Calculations on Te(tBu)2 adsorbed on bare Cu(111) (coverage 0.67 per nm², intact) with vdW-DF2 yield a shortest bond from adsorbate Te to surface Cu of 2.86 Å.